| compound | space group | system | method | density of states within about 0.4 eV of the Fermi energy [states/eV per atom] |
|---|---|---|---|---|
| trigonal Ba$_3$ScPb$_2$O$_9$ | P$\bar{3}$m1 | - | HISS | 0.302 |
| Ti4AlSiC2 | P-6m2 | Ta substituting for Ti (site 1 of 2), 1 in 16 | HSE06 | 0.299 |